Calculations on a F_i-V_Si pair in 4H-SiC (on the hexagonal site of Si, net spin 1 μB at charge 0 and 2 μB at charge -1) with r2SCAN (remark: the spin is unsure; may be a broken-symmetry spin state; this method missed its lab check) yield a transition level ε(0/−1) measured from the VBM of 1.44 eV and a transition level ε(0/−1) measured down from the CBM of 1.16 eV.